First-principles data

charge-compensated Mg-doped tetragonal HfO$_{2}$ (P42/nmc) with Mg on 3.12% of cation sites and vacancies on 1.56% of O sites, Hf$_{31}$MgO$_{63}$ SQS supercell, one configuration, matched to the polar phase's (111) plane at 0% biaxial strain, own lowest-energy orientation by r²SCAN+rVV10 (remark: the tetragonal cell is distorted, and is tetragonal only on average) => effective coordination number of Mg 4.9, mean bond length at Mg sites 2.063 angstrom, effective coordination number of Hf 6.6, mean bond length at Hf sites 2.130 angstrom, effective coordination number of O 3.4, mean bond length at O sites 2.131 angstrom
polar Pca2₁ phase of ZrO$_{2}$ with 3.12 cat.% Mg and compensating vacancies on 1.56% of O sites, (001) thin film under +1% biaxial strain, one quasirandom Zr$_{31}$MgO$_{63}$ supercell by r²SCAN+rVV10 => effective coordination number of Mg 5.3, mean bond length at Mg sites 2.101 angstrom, effective coordination number of Zr 6.6, mean bond length at Zr sites 2.149 angstrom, effective coordination number of O 3.4, mean bond length at O sites 2.147 angstrom
polar orthorhombic (Pca21) Hf0.5Zr0.5O2 with Mg on 3.12% of the cation sites and compensating vacancies on 1.56% of the O sites, clamped to the polar phase's (111) plane at +2% biaxial strain, in its own lowest orientation, one quasi-random Zr16Hf15MgO63 cell by r²SCAN+rVV10 => effective coordination number of Mg 5.3, mean bond length at Mg sites 2.119 angstrom, effective coordination number of Hf 6.6, mean bond length at Hf sites 2.138 angstrom, effective coordination number of Zr 6.5, mean bond length at Zr sites 2.151 angstrom
charge-compensated Mg-doped tetragonal Hf$_{0.5}$Zr$_{0.5}$O$_{2}$ (P42/nmc) with Mg on 6.25% of cation sites and vacancies on 3.12% of O sites, zero external stress, random alloy modelled by one Hf$_{15}$Zr$_{15}$Mg$_{2}$O$_{62}$ SQS by r²SCAN+rVV10 (remark: the tetragonal cell is distorted, and is tetragonal only on average) => effective coordination number of Mg 5.0, mean bond length at Mg sites 2.060 angstrom, effective coordination number of Hf 6.5, mean bond length at Hf sites 2.126 angstrom, effective coordination number of Zr 6.9, mean bond length at Zr sites 2.158 angstrom